Simulation summary

Calculations on the aqueous reaction Si(CH3)4 + HF → CH4 + SiF(CH3)3 (undissociated molecules at 1 mol/L in pure water, no explicit solvent) with r2SCAN-D4/SMD//B3LYP-D4 (remark: checked against only a few measurements; the continuum hydrates HF too weakly) yield a Δ_rG(25 °C) of -149.8 kJ mol⁻¹.
Calculations on the reaction NH2OH + Si(OH)4 → Si(OH)3(ONH2) + H2O in aqueous solution (undissociated solutes at 1 mol L⁻¹ in pure water, no explicit solvent molecules) with ωB97M-V/C-PCM//B3LYP-D4 (remark: checked against only a few measurements) yield a Δ_rG(25 °C) of 16.9 kJ mol⁻¹.
With LC-ωPBE-D3(BJ)/SMD//B3LYP-D4, we obtain for the reaction H2O + [BF(OH)3]⁻ = HF + [B(OH)4]⁻ (aqueous, as written) (undissociated solutes at 1 mol L⁻¹ in pure water, no explicit solvent molecules) (remark: ωB97M-V favors borates' fluorination far too much, to judge by measurements; the continuum hydrates HF too weakly) a Δ_rG(25 °C) of 56.6 kJ mol⁻¹.
Calculations on H3PO4 + InCl2(PH2)(H2O) → P(O)(OH)2(OInCl2(H2O)) + PH3 in water (undissociated solutes at 1 mol L⁻¹ in pure water, no explicit solvent molecules) with r2SCAN-D4/SMD//B3LYP-D4 (remark: checked against only a few measurements) yield a Δ_rG(25 °C) of -6.6 kJ mol⁻¹.
With r2SCAN-D4/SMD//B3LYP-D4, we obtain for the aqueous reaction H2O + Zn(OH)(OZn(OH)(H2O)2)(H2O)2 → Zn(OH)2(H2O)2 + Zn(OH)2(H2O)2 (undissociated solutes at 1 mol L⁻¹ in pure water, no explicit solvent molecules) (remark: checked against only a few measurements) a Δ_rG(25 °C) of 62.1 kJ mol⁻¹.
With ωB97M-V/C-PCM//B3LYP-D4, we obtain for the aqueous reaction NH3 + Ti(OH)3(OTi(OH)3) → Ti(OH)3(NH2) + Ti(OH)4 (undissociated molecules at 1 mol/L in pure water, no explicit solvent) (remark: checked against only a few measurements) a Δ_rG(25 °C) of 36.4 kJ mol⁻¹.
With PBE0-D3(BJ)/SMD//B3LYP-D4, we obtain for the aqueous reaction Si(CH3)3(OSi(OH)3) + H3PO4 → Si(CH3)3(OP(O)(OH)2) + Si(OH)4 (undissociated solutes at 1 mol L⁻¹ in pure water, no explicit solvent molecules) (remark: checked against only a few measurements) a Δ_rG(25 °C) of -4.5 kJ mol⁻¹.
Calculations on the aqueous reaction SiF3(OSiF3) + H2O → SiF3(OH) + SiF3(OH) (undissociated molecules at 1 mol/L in pure water, no explicit solvent) with DLPNO-CCSD(T)/CBS//B3LYP-D4 plus ωB97M-V/SMD solvation (remark: checked against only a few measurements) yield a Δ_rG(25 °C) of -11.4 kJ mol⁻¹.
Calculations on the reaction H2O + SiHBr(SiH3)2 → HBr + SiH(OH)(SiH3)2 in aqueous solution (undissociated solutes at 1 mol L⁻¹ in pure water, no explicit solvent molecules) with r2SCAN-D4/SMD//B3LYP-D4 (remark: checked against only a few measurements) yield a Δ_rG(25 °C) of 17.7 kJ mol⁻¹.
With ωB97M-V/SMD//B3LYP-D4, we obtain for the reaction Cl2 + Ga(OH)2(PH2)(H2O) → PH2Cl + GaCl(OH)2(H2O) in aqueous solution (undissociated solutes at 1 mol L⁻¹ in pure water, no explicit solvent molecules) (remark: checked against only a few measurements) a Δ_rG(25 °C) of -270.4 kJ mol⁻¹ and an electronic reaction energy of -270.0 kJ mol⁻¹.
Calculations on the reaction H2O + SiH(OH)2(GeH3) → SiH(OH)3 + GeH4 in aqueous solution (undissociated solutes at 1 mol L⁻¹ in pure water, no explicit solvent molecules) with r2SCAN-D4/SMD//B3LYP-D4 (remark: checked against only a few measurements) yield a Δ_rG(25 °C) of -110.1 kJ mol⁻¹.
Calculations on the conversion of HCl + Ta(O)(OH)2(NHTa(O)(OH)2) to Ta(O)(OH)2(NH2) + Ta(O)Cl(OH)2 in water (undissociated solutes at 1 mol L⁻¹ in pure water, no explicit solvent molecules) with PBE0-D3(BJ)/SMD//B3LYP-D4 (remark: checked against only a few measurements) yield a Δ_rG(25 °C) of -63.6 kJ mol⁻¹.